Calculated properties

HSE predicts that Ca<sub>5</sub>Sb<sub>3</sub>H [Pnma] has a formation energy from the elements of -1.13 eV/atom.
r²SCAN gives CaTa2O6 [P-3] a static dielectric constant of 18.9. Experiment gives CaTa2O6 (phase not stated) a static permittivity of 21.2 (ceramic, microwave frequency).
r2SCAN+U predicts that MgCrMoO<sub>4</sub> [P-4m2] has a calculated density of 5.00 g/cc and an energy relative to competing phases of 10 meV atom⁻¹.
r²SCAN predicts that YHfSi [P4/nmm] has a formation energy from the elements of -0.68 eV/atom.
HSE predicts that strontium hydroxide chloride [P6<sub>3</sub>mc] has a calculated electronic band gap of 6.59 eV.
r²SCAN predicts that Hg<sub>3</sub>Ge<sub>3</sub>Si<sub>5</sub>O<sub>17</sub> [P1] has a calculated Kane energy parameter of the lowest vertical band-to-band transition of 0.03 eV.
HSE gives β-strontium cyanamide a calculated electronic band gap of 4.43 eV.
r2SCAN+rVV10 gives BiAuO<sub>2</sub> [R-3m] a calculated density of 10.00 g/cc, an energy relative to competing phases of 173 meV atom⁻¹ and an E<sub>coh</sub> per atom of 3.76 eV/atom.
GGA-PBEsol gives ThRh<sub>2</sub>B<sub>2</sub> [I4/mmm] a calculated density of 10.76 g/cc and a DOS at E<sub>F</sub> of 0.31 per eV per atom.
r²SCAN predicts that Sr<sub>2</sub>Cu<sub>2</sub>CoO<sub>2</sub>Se<sub>2</sub> [I4/mmm] has an electron density-of-states effective mass of 0.84 m₀, an electron effective mass in the lightest direction of 0.60 m₀, an electron effective mass in the heaviest direction of 1.43 m₀, a vertical energy gap from the conduction band edge to the next band up of 0.58 eV, a valence-band DOS effective mass of 3.36 m₀ and a minimum eigenvalue of the hole effective-mass tensor of 0.80 m₀.
r2SCAN, of the electrons alone, at long wavelengths gives ScTaS<sub>4</sub> [P2] an index of refraction (n) of 2.819 and a birefringence Δn of 0.871.
GW (G0W0 from r2SCAN) predicts that SrCaAl<sub>4</sub>As<sub>4</sub> [P-3m1] has a calculated electronic band gap of 0.99 eV.